Formula & Symmetry & Theory & Remark & Magnetic moment [μB per atom] \\
\hline
HfThO4 & P2/c, no. 13 & r²SCAN+rVV10 & - & 0.00 \\
Mn8Sb15O33As & Pm, no. 6 & r²SCAN+U & - & 0.00 \\
Nb18BiSb10Te31 & P3m1, no. 156 & r²SCAN+rVV10 & - & 0.00 \\
GaCuTeSe & Cc, no. 9 & r²SCAN+rVV10 & - & 0.00 \\
InFeRh2 & Fm-3m, no. 225 & DFT (r2SCAN) & - & 1.13 \\
In16PbSe7S16 & P1, no. 1 & HSEsol & - & 0.00 \\
ZnHfAsN & P4/nmm, no. 129 & DFT (r2SCAN) & - & 0.00 \\
Ga13In2SbO24 & P1, no. 1 & r²SCANh & - & 0.00 \\
HgC12F23 & P-1 & rev-vdW-DF2 & - & 0.00 \\
CuNiSr2 & Amm2, no. 38 & DFT (r2SCAN) & - & 0.00 \\
ZnHg3Se4 & I-42m, no. 121 & r²SCAN+rVV10 & - & 0.00 \\
AlScO3 & Pna2_1, no. 33 & DFT (r2SCAN) & - & 0.00 \\
ThAl2BeN4 & I-42m, no. 121 & DFT (r2SCAN) & - & 0.00 \\
Ni3TbB2 & P6/mmm, no. 191 & DFT (r2SCAN) & 4f moments left out & 0.00 \\
Nb4Sr5O15 & P-3c1, no. 165 & DFT (r2SCAN) & - & 0.00 \\
Al2Te3 & P-3m1 & r²SCAN+rVV10 & - & 0.00 \\